Computed values

Compound; Case; Method; Remark; Thermochemical threshold energy at 0 K [eV]
dissociative attachment process e + BBr3 → Br + BBr2⁻ in the gas phase; -; B2GP-PLYP-D3(BJ)//ωB97X-D3(BJ); not checked against measurements; 2.70
gas-phase DEA pathway of AlH3(AsH3) with AlH3⁻ as the ionic fragment and AsH3 as the neutral fragment; -; CCSD(T)//ωB97X-D3(BJ); not checked against measurements; 0.05
the gas-phase dissociative electron attachment e⁻ + Se(NH2) → Se⁻ + NH2; -; ωB97M-V//ωB97X-D3(BJ); not checked against measurements; 0.76
gas-phase electron-impact dissociative ionization e + ReO2H → ReO2⁺ + H + 2e; -; r2SCAN-D4//ωB97X-D3(BJ); "not checked against measurements; a ground state's spin is unsure"; 12.46
the gas-phase dissociative electron attachment e⁻ + PHEt → PH + C2H5⁻; -; r2SCAN-D4//ωB97X-D3(BJ); not checked against measurements; 3.02
dissociative attachment process e + MoO2Cl(OH) → Cl + MoO2(OH)⁻ in the gas phase; -; ωB97M-V//ωB97X-D3(BJ); not checked against measurements; 2.20
gas-phase ion-pair formation e⁻ + GaMe2(AsH3) → GaMe(AsH3)⁺ + CH3⁻ + e⁻; -; PBE0-D3(BJ)//ωB97X-D3(BJ); not checked against measurements; 8.56
ionizing electron–Mo(OH) collision yielding OH⁺ + Mo + 2e in the gas phase; -; ωB97M-V//ωB97X-D3(BJ); not checked against measurements; 16.59
dissociative attachment process e + SiH2FBr → F + SiH2Br⁻ in the gas phase; -; r2SCAN-D4//ωB97X-D3(BJ); not checked against measurements; 4.52
gas-phase dissociative electron attachment e⁻ + GaMe(nPr) → GaMe + nPr⁻; -; ωB97M-V//ωB97X-D3(BJ); not checked against measurements; 1.25
gas-phase electron-impact dissociative ionization HCOOH + e⁻ → O2CH⁺ (rearranged) + H + 2e⁻; parent molecule: formic acid; PBE0-D3(BJ)//ωB97X-D3(BJ); -; 12.19
gas-phase dissociative ionization e⁻ + ZnMe(hmds) → Zn(hmds) + CH3⁺ + 2 e⁻; hmds: bis(trimethylsilyl)amido; PBE0-D3(BJ)//ωB97X-D3(BJ); not checked against measurements; 13.17